Simulation summary

With r²SCAN, we obtain for an O atom (neighbours Ga at 1.84 Å (which has 4 O), Ga at 1.85 Å (4 O), In at 2.20 Å (4 O); 3.03 Å from the defect) at an O vacancy (charge +1; the missing O was bonded to 1 In and 2 Ga; nearest metals Ga at 1.7 Å, In at 2.1 Å, Ga at 2.5 Å, In at 3.1 Å and Ga at 3.6 Å) in In-Ga-O in the amorphous phase (In:Ga at. ratio 1:2) (remark: not checked against measurements; a learned potential made the glass; this form is never the stable one in HSE06) an isotropic ¹⁷O hyperfine coupling of -79.0 MHz, a principal ¹⁷O hyperfine value (smallest in size) of -65.0 MHz, a principal ¹⁷O hyperfine value (middle in size) of -66.0 MHz and a principal ¹⁷O hyperfine value (largest in size) of -105 MHz.
Calculations on an O atom (neighbours Ga at 1.84 Å (which has 3 O), Ga at 1.91 Å (5 O), Ga at 1.92 Å (4 O); 2.51 Å from the defect) at an O vacancy (charge +1; the missing O was bonded to 3 Ga; nearest metals Ga at 1.7 Å, Ga at 1.9 Å, Ga at 2.1 Å, Ga at 3.0 Å and Ga at 3.5 Å) in amorphous Ga2O3 with r²SCAN (remark: not checked against measurements; a learned potential made the glass; this form is never the stable one in HSE06) yield an isotropic ¹⁷O hyperfine coupling of -60.8 MHz, a principal ¹⁷O hyperfine value (smallest in size) of -51.2 MHz, a principal ¹⁷O hyperfine value (middle in size) of -51.6 MHz and a principal ¹⁷O hyperfine value (largest in size) of -79.6 MHz.
Calculations on an O atom (neighbours Ga at 1.85 Å (which has 4 O), Ga at 1.87 Å (3 O), Zn at 1.99 Å (4 O); 2.69 Å from the defect) at an O vacancy (charge +1; the missing O was bonded to 1 In, 1 Ga and 2 Zn; nearest metals Ga at 1.8 Å, In at 2.1 Å, Zn at 2.3 Å, Zn at 2.5 Å and In at 3.6 Å) in amorphous InGaZnO4 (cooled at 270 K/ps) with LAK on r2SCAN geometries (remark: not checked against measurements; a learned potential made the glass; this form is never the stable one in HSE06) yield an isotropic ¹⁷O hyperfine coupling of -43.3 MHz, a principal ¹⁷O hyperfine value (smallest in size) of -35.0 MHz, a principal ¹⁷O hyperfine value (middle in size) of -35.4 MHz and a principal ¹⁷O hyperfine value (largest in size) of -59.6 MHz.
With HSE06 on r2SCAN geometries, we obtain for an O atom (neighbours Zn at 2.10 Å (which has 4 O), In at 2.10 Å (5 O), In at 2.15 Å (5 O); 3.13 Å from the defect) at an O vacancy (charge +1; the missing O was bonded to 4 In; nearest metals In at 1.7 Å, In at 2.4 Å, In at 2.5 Å, In at 2.8 Å and Zn at 3.6 Å) in In-Zn-O in the amorphous phase (In:Zn at. ratio 2:1) (remark: not checked against measurements; a learned potential made the glass; it may ionize in a larger cell; this form is never the stable one in HSE06) an isotropic ¹⁷O hyperfine coupling of -58.4 MHz, a principal ¹⁷O hyperfine value (smallest in size) of -45.3 MHz, a principal ¹⁷O hyperfine value (middle in size) of -47.0 MHz and a principal ¹⁷O hyperfine value (largest in size) of -82.8 MHz.